Formula  Symmetry  Theory  Magnetic moment [μB per atom]
monoclinic CaMg₁₅W₈O₄₀  Cm, #8  r2SCANh  0.00
Ag2ZnSiSe4  I-4  HSE06+D3  0.00
rhombohedral In₆WO₁₂  R3̄, #148  HSE06  0.00
cubic Co₄GeO₈  F4̄3m, #216  r2SCAN  0.00
B2 CoGa  -  PBEsol  0.00
monoclinic K₄(CO₃)₂·3H₂O  C2/c, #15  r2SCANh  0.00
trigonal V₄Al₂CN  P3̄m1, #164  r2SCAN  0.00
monoclinic Zr₄PdCu₃  Cm, #8  r2SCAN  0.00
RhSbAs  P21/c  r2SCAN+rVV10  0.00
tetragonal MgGa₂SiAs₄  I4̄2m, #121  r2SCAN  0.00
layered LiCoO2  R-3m  r2SCAN  0.00
orthorhombic CaAl₂Se₂S₂  Fddd, #70  HSE06  0.00
rhombohedral Y₃BiO₆  R3̄, #148  r2SCAN  0.00
orthorhombic KMg₅Sn₂  Immm, #71  r2SCAN  0.00
Ca2Pt2Al  Fdd2  r2SCAN  0.00
orthorhombic LaNi₅P₃  Cmcm, #63  r2SCAN  0.00